First-principles data

Formula; Symmetry; Case; Method; Remark; Result
amorphous InGaZnO_x (In/Ga/Zn molar ratio 5/1/3); -; "In atom (with a share of the trapped electrons; neighbours O at 2.10, 2.24, 2.25 and 2.33 Å; nearest metal Zn at 2.58 Å; 2.61 Å from the defect) at interstitial H (charge -1; as a hydroxyl; nearest metals In at 2.5 Å, In at 2.6 Å, In at 2.6 Å, Ga at 2.7 Å and Zn at 3.0 Å)"; r2SCAN ΔSCF; "not checked against measurements; a learned potential made the glass; it may ionize in a larger cell; metals trap two of the electrons, and in HSE06 such forms are almost never as stable as charge +1; without the cell's charged background, about 0.2 eV higher per unit of positive charge"; core-electron binding energy shift ΔCEBE of In 3d from the In mean in the defect-free film -0.33 eV
amorphous GaZnO_x (Ga/Zn = 2/1); -; hydroxyl's O at interstitial H (charge +1); HSE06 ΔSCF on r2SCAN geometries; "a learned potential made the glass; some sites include a lasting rearrangement of the glass"; 1σ spread of the O 1s core-level binding-energy shift over 32 sites 0.46 eV
elementary step CH3N(CH3)CH2CH* + * → CH3N(CH3)CHCH* + H* on NiAl(100) with Al termination; -; -; rev-vdW-DF2; -; "breaking C-H bond distance at the TS 1.83 Å; magnitude of the TS imaginary frequency with the slab atoms held fixed 515 cm-1; net Bader charge of the adsorbate at the transition state -1.76 e; change in forward activation energy on including zero-point energy -0.17 eV"
atomic H adsorbed on Al-terminated RuAl(100) precovered with 2.5 acac per nm²; -; 1.61 nm² cell, acac: acetylacetonate; rev-vdW-DF2; this method missed its lab check on clean surfaces; formation energy relative to H2(g) -0.28 eV
GaN; P63mc; recoiling Ga atom, WZ, 4 bonds to N, 192-atom cell, 0 K, knock-on ≈3° off [11-20], 33° from head-on with a bonded atom, impact parameter b = 0.2 Å to Ga 3.2 Å ahead; r2SCAN molecular dynamics; -; "peak kinetic energy of any non-PKA atom (11.9 eV recoil) 2.0 eV; peak kinetic energy of any non-PKA atom (14.3 eV recoil) 2.8 eV; peak kinetic energy of any non-PKA atom (17.2 eV recoil) 3.8 eV; peak kinetic energy of any non-PKA atom (20.6 eV recoil) 5.3 eV; peak kinetic energy of any non-PKA atom (24.8 eV recoil) 7.2 eV; peak kinetic energy of any non-PKA atom (29.7 eV recoil) 9.6 eV"
monoclinic ZrO2; P21/c; Cl on O's site next to Ta on Zr's site, in its lowest form at each charge; r²SCAN; "the supercell may bias an open shell's anisotropy; not checked against measurements"; "slope of the defect formation energy versus biaxial strain in the (001) plane (tensile positive) for charge state 0 -193 meV/%; strain derivative of the defect formation energy under uniaxial tension along [100], charge state 0 -17 meV/%"
polar orthorhombic (Pca21) HfO2 with Er on 6.25% of the cation sites and compensating vacancies on 1.56% of the O sites; -; clamped to the polar phase's (001) plane at 0% biaxial strain, in its own lowest orientation, one quasi-random Hf30Er2O63 cell; r2SCAN+rVV10; not checked against measurements; "shortest cell edge in the pseudocubic setting 5.032 Å; intermediate pseudocubic lattice parameter 5.071 Å; length of the longest pseudocubic cell edge 5.244 Å"
amorphous InGaZnO4 with 6.9 OH groups/nm²; -; "C atom (in C4H11O3Si; bonded to 2 H, O and C; one of 2 alike) of the adsorbed product of the step O-Si(OEt)3* + H2O → O-Si(OH)(OEt)2* + EtOH (earlier: Si(OEt)4 binds at O-H and loses OEt as EtOH), adsorption density 0.86 nm⁻²"; PBEsol ΔSCF on r2SCAN+rVV10 geometries; "its lab check passed, but had no case like this; one small patch, and a learned potential made the glass; the surface is metastable, as it has a lower form; the product may have lower forms"; C 1s core-level binding energy (CLBE, from the surface's pre-adsorption vacuum level, aligned to one measured peak) 290.82 eV
oxygen vacancy (V_O) in the vicinity of the β-Ga2O3(-201)/amorphous SiO2 interface; -; 1.3 Å into the amorphous SiO2 from interface 2, at a site bonded to 2 Si, Fermi level at the VBM of β-Ga2O3, against O2 molecules; HSE; "one site in one model; not checked against measurements"; "ΔH_f (q = +2) -1.39 eV; ΔH_f (q = +1) 2.38 eV; ΔH_f (q = 0) 5.23 eV"
Cu-for-Al substitution at the CSL interface of NiAl(110) and 3C-SiC(111) (Si-terminated); -; 1.16 nm² of interface per solute atom, surface cell ratio 10:14, relative rotation 10.9°, residual SiC strain 1.4% / -0.6%; r²SCAN; "not checked against measurements; an idealized interface, with no sites tried inside the SiC"; E_FS^seg, bulk NiAl substitutional site to NiAl fracture surface (negative if bound) 0.10 eV
reaction HOCl + GeH(OH)2(GeH3) → HCl + GeH(OH)2(OGeH3) in aqueous solution; -; pure water as a continuum only, non-dissociated solutes at 1 mol/L; ωB97M-V/C-PCM//B3LYP-D4; checked against only a few measurements; Gibbs free energy of reaction at 25 °C -292.1 kJ mol⁻¹
one HF molecule on defect-free suspended single-layer InSe; -; at the physisorption minimum; HSE06-D3(BJ) on r2SCAN+rVV10 geometries; -; computed HOMO–LUMO gap at the Γ point in a periodic sheet of 64 atoms 2.51 eV
α-quartz SiO2(0001) with a geminal silanol density of 9.7 nm⁻²; -; "etch step (*O)SiF3 + HCl(g) + NH3(g) → *OH + NH3(g) + SiClF3(g) (HCl breaking the last Si-O back bond, with NH3 as the proton's relay; once the site has reacted with 1 HF), 1.44 nm² surface cell"; HSE06-D3(BJ)//r2SCAN+rVV10 with a ωB97M-V cluster correction; "r2SCAN+rVV10 missed its lab check on barriers; a barrierless path may exist; a higher saddle may lie on the way; the saddle covers only a later part of the step; the saddle covers only part of the step"; E(TS) − E(adsorbed products) 0.41 eV
β-Ga2O3; C2/m; C on O's site next to Mg on Ga's site, charge 0, spin 1/2, on the O site with 3 Ga at a mean 1.91 Å and the Ga site with 6 O at a mean 2.00 Å, about C1 symmetry; PBEsol on HSE06 geometries; -; "summed spin population Σρ(C) 0.65 electrons; summed spin population Σρ(Ga) 0.05 electrons; summed spin population Σρ(Mg) 0.03 electrons; summed spin population Σρ(O) 0.26 electrons"
chlorine-terminated germanium (111) with one Ge-Cl bond per top-layer atom; -; etch step F(g) → F (on the site's own Ge), with none of the surface's bonds parted (the first reaction of F• near the Ge-Ge back bond of (*Ge)3GeCl), 1.25 nm² surface cell; r2SCAN+rVV10; "not checked against measurements; a state is metallic, and so sensitive to the k-mesh"; reaction energy from separated reactants to product -2.57 eV
vacant O site in amorphous In–Zn oxide (In:Zn = 1:3); -; structure 2, 153 atoms per cell, E_F = E_C, μ = ½E(O2); HSE; "a learned potential made the glass; not checked against measurements; corrected for the glass's own relaxation"; formation energy of the most favorable site in the +2 charge state 1.57 eV
reaction Ir(C2H4)2(Cp)* → Ir(C2H4)(Cp)* + C2H4* on Ir(211) precovered with 7.7 NH per nm²; -; surface cell area 1.82 nm²; optB88-vdW//rev-vdW-DF2; "the same calculation in rev-vdW-DF2 missed its lab check on clean surfaces' barriers; the barrier may be too high, as the path starts above the reactants' lowest state; DFT didn't follow the whole path"; transition-state level on the energy profile, with the gas-phase reactant as zero -0.61 eV
polar o-HfO2 with 6.25% of the cations replaced by Sr and 3.12% of the O sites left vacant as compensation; -; (001) film, +2% biaxial strain, Hf30Sr2O62 SQS cell, homogeneous polarization switching via Pbcm with O crossing the cation planes; GGA-PBEsol; not checked against measurements; "ferroelectric switching barrier 146.1 meV per formula unit; E_reversed − E_initial (dopants fixed in place) 0.0 meV per formula unit; switched charge density along c divided by two (P_s) 66.1 μC/cm²"
ferroelectric orthorhombic HfO2; -; (N_{O}–F_{O}) defect complex, charge -1, spin 1/2, on the O site with 3 Hf at a mean 2.10 Å and the O site with 4 Hf at a mean 2.18 Å, about C1 symmetry, nucleus: Hf with 7 O at 2.04 to 2.24 Å, 3.37 Å from the atom with the most spin; PBEsol on HSE06 geometries; "this charge is never the stable one; the electron may be partly the host's own"; net spin within the atom's Voronoi cell 0.026 electrons
near-interface N dangling bond back-bonded to two Si for Si3N4 on polar GaN faces; -; 2.5 Å inside the a-Si3N4 layer, measured from interface 2 with the N-face (000-1) of GaN; HSE; "one site in one model; this method missed its lab check"; "defect transition level (+1/0) above E_V of GaN 1.91 eV; defect transition level (0/-1) above E_V of GaN 1.93 eV"
Mo interstitial in a-Hf2Si2O5N2; -; charge q = 0, average of all cells; r²SCAN; a learned potential made the glass; "Bader charge of Mo at the transition state of migration 0.78 e; total magnetization at the diffusion saddle point 1 μB; distance from Mo to its nearest atom at the transition state of migration 2.12 Å; host strain energy at the saddle point of the hop 2.33 eV"
C vacancy near the SiO2/4H-SiC(11-20) interface; -; interface 1, 5.3 Å deep in SiC (4H polytype), site with Si coordination number 4; HSE; "one site in one model; this method missed its lab check"; isotropic 29Si hyperfine parameter at the most spin-polarized atom in charge state -1 -323.7 MHz
P21/c Hf0.5Zr0.5O2 co-doped with 6.25% Sc on the cation sublattice and 3.12% H on the anion sublattice; -; unstressed, disorder represented by a single Hf15Zr15Sc2O62H2 quasirandom cell; r²SCAN; not checked against measurements; ΔE relative to the polar Pca2_1 phase -60.0 meV per formula unit
amorphous In-Ga oxide (In:Ga = 3:1); -; In atom (bonded to 4 O at 2.00 to 2.17 Å), defect-free, quenched sample 5; LAK on r2SCAN geometries; "such values missed their lab check, which had only other elements; a learned potential made the glass"; ¹¹⁵In NMR quadrupolar coupling parameter C_Q -307 MHz
gas-phase abstraction Co(Me-amd)2 + H → Co(CH3NC(CH2)NCH3)(Me-amd) + H2; -; Me-amd: N,N'-dimethylacetamidinate; transition-state theory with Eckart tunneling on r2SCAN-D4//ωB97X-D3(BJ); not checked against measurements; "log10(k_∞/cm³ molecule⁻¹ s⁻¹) at 100 °C -11.3; log10(k_∞/cm³ molecule⁻¹ s⁻¹) at 200 °C -11.2; log10(k_∞/cm³ molecule⁻¹ s⁻¹) at 300 °C -11.0; log10(k_∞/cm³ molecule⁻¹ s⁻¹) at 400 °C -10.9"
Si(100)-(2×1), with one Cl on each dimer atom; -; etch step (*Si)2(*SiCl)SiCl + FNO(g) → (*Si)(*SiCl)SiClF + *Si(NO) (FNO breaking the Si-Si back bond), 1.18 nm² cell; HSE06-D3(BJ)//r2SCAN+rVV10; not checked against measurements; energy of adsorption before reaction (negative = favourable) 0.05 eV
F_i at the CoSi2(111)/3C-SiC(111) CSL interface (both surfaces Si-terminated); -; most stable solute position, Γ = 1/1.10 atoms/nm², 9:13 interface supercell, twisted by 13.9°, SiC lattice strained 1.5% and 1.5%; r²SCAN; an idealized interface, with no sites tried inside the SiC; "smallest F-Co spacing around the F solute 2.10 Å; V_Vor(F solute) 14.7 Å^3"
gas-phase dissociative ionization e⁻ + Ge(NHMe)(NEtMe) → Ge(NHMe) + NEtMe⁺ (rearranged) + 2 e⁻; -; -; CCSD(T)//ωB97X-D3(BJ); not checked against measurements; thermodynamic threshold energy at 0 K 8.34 eV
Ga substituting for Al near the a-Al2O3/a-InGa3Zn2O8 interface; -; 0.3 Å into the amorphous Al2O3 from interface 2, at a site bonded to 4 O, Fermi level at the VBM of amorphous InGa3Zn2O8, against α-Ga and fcc Al; HSE; "one site in one model; a hybrid's energy for a metal is a doubtful reference; not checked against measurements"; "ΔH_f (q = +2) 0.66 eV; ΔH_f (q = +1) 2.03 eV; ΔH_f (q = 0) 2.86 eV"
Al2O3 on GaN(0001); -; "Ga vacancy (charge +3; 4.2 Å into the GaN from the interface at the N face (000-1) of GaN; nearest its centre are N at 0.7 Å, N at 1.6 Å and N at 1.7 Å) in a stack"; PBEsol on HSE06 geometries; "atoms' shifts narrowly missed their lab check; one small model of the interface; the glass has partly ordered; atoms move off their sites"; "initial-state Ga 2p BE shift due to the defect for the atom with the lower of 2 distinct values 3.4 Å from its center 1.14 eV; defect-induced initial-state Ga 2p binding-energy shift averaged over 2 atoms 3.4 Å from the defect center (higher-valued of 2 site types at that distance) 1.52 eV; defect-induced initial-state Ga 2p core-level shift for one atom 3.5 Å from the defect center 1.67 eV"
C2H3N3 binding to [Pt(C2H3N3)(H2O)3]²⁺ in water (giving [Pt(C2H3N3)2(H2O)2]²⁺ + H2O); -; ligand, in any protonation state: 1,2,4-triazole; PBE0-D3(BJ)/SMD//B3LYP-D4 with 12 explicit outer waters; "the same calculation in ωB97M-V/SMD missed its lab check; the method's mean absolute error on like measurements is 3.3 log units; a structure keeps a stray imaginary mode"; log10 of the association constant at 25 °C 10.2
reaction 5 TiCpCl3(g) + 7 SiH3CH3(g) → Ti5Si3(s) + 5 CpH(g) + 7/2 C2H4(g) + 4 SiH3Cl(g) + 11 HCl(g); -; -; optB88-vdW//rev-vdW-DF2; this method missed its lab check, putting depositions too far uphill; "ΔE_elec of reaction 22.35 eV; Δ_rG at 200 °C, p_i = 1 bar for every gas 14.49 eV; Δ_rG at 300 °C, p_i = 1 bar for every gas 13.00 eV; Δ_rG at 400 °C, p_i = 1 bar for every gas 11.52 eV"